Ge2Si5C in I-4
functional: LAK
volume: 18.1 A^3/atom

Sr$_4$BiSbO in Cmcm
functional: PBEsol
volume: 30.3 A^3/atom